Simulation summary

r²SCAN predicts that the (11-20) facet of CoPt2Ni2 intermetallic (#160) (5.3 Å thin film) has an average DOS within approximately ±0.2 eV of the Fermi level of 0.709 states/eV per atom, a spin polarization around the Fermi energy of -38.59 % and a highest spin magnetic moment among all atomic sites of 2.203 μ_B. r²SCAN gives the (010) facet of CoPt2Ni3 intermetallic (#8) (3.9 Å thin film) an average DOS within approximately ±0.2 eV of the Fermi level of 0.752 states/eV per atom, a spin polarization around the Fermi energy of -47.01 % and a highest spin magnetic moment among all atomic sites of 2.220 μ_B. rev-vdW-DF2 gives a (101)-cut slab of NiCuIn4 intermetallic (t_film ≈ 7 Å, surface ∥ parent {111}_cubic, outermost In → Sn) an average DOS within approximately ±0.2 eV of the Fermi level of 0.471 states/eV per atom. HSE06 gives a (010)-cut slab of AgCo2NiF8 (silver cobalt nickel fluoride) (~10 Å thick, indexed on the ordered crystal's axes, outermost F replaced by Br) an average DOS within approximately ±0.2 eV of the Fermi level of 0.245 states/eV per atom, a spin polarization around the Fermi energy of -80.50 % and a highest spin magnetic moment among all atomic sites of 3.010 μ_B. r²SCAN predicts that the (110) facet of FeCo4Al5 intermetallic (#123) (6.0 Å thin film) has an average DOS within approximately ±0.2 eV of the Fermi level of 0.458 states/eV per atom, a spin polarization around the Fermi energy of -10.84 % and a highest spin magnetic moment among all atomic sites of 2.607 μ_B. HSE06 predicts that the (101) surface of W3RuIr2 (P4/mmm) (8.0 Å film) has an average DOS within approximately ±0.2 eV of the Fermi level of 0.708 states/eV per atom. HSE06 gives the (100) facet of BaAuAgGe2 (barium gold silver germanide) (#119) (4.6 Å thin film) an average DOS within approximately ±0.2 eV of the Fermi level of 0.571 states/eV per atom. BLYP predicts that the (0001) surface of VIr3 (P63/mmc) (8.6 Å film) has an average DOS within approximately ±0.2 eV of the Fermi level of 0.844 states/eV per atom. PBEsol predicts that the (100) facet of SrRh2Al2 intermetallic (#129) (4.3 Å thin film) has an average DOS within approximately ±0.2 eV of the Fermi level of 0.695 states/eV per atom. r2SCAN+SOC predicts that Mg5AgIn4 intermetallic (#123) has an average DOS within approximately ±0.2 eV of the Fermi level of 0.350 states/eV per atom. mBEEF predicts that the (110) facet of Sc4AgZn intermetallic (#123) (9.2 Å thin film) has an average DOS within approximately ±0.2 eV of the Fermi level of 1.210 states/eV per atom. LDA predicts that the Ga3NAsSb (010) surface (#44) (5.9 Å thin film) (remark: doubtful: the k-mesh, or the interpolation on it, may be too coarse) has an average DOS within approximately ±0.2 eV of the Fermi level of 0.171 states/eV per atom.